Calculated properties

formula  system  theory  remark  transition-state energy relative to the adsorbed state [eV]  ETS − E(separated reactants) [eV]  activation energy of the reverse reaction starting from the adsorbed products [eV]
alpha-cristobalite SiO2 (101) surface, single silanol coverage 4.9 /nm²  reaction O-H* + SiMe3(NMe2) + MeNH2 → O-SiMe3* + HNMe2 + MeNH2 (first ligand exchange), 1.63 nm² cell  r2SCAN+rVV10  this method missed its lab check on barriers; a higher saddle may lie on the way; a lower path may exist  1.09  -0.72  0.79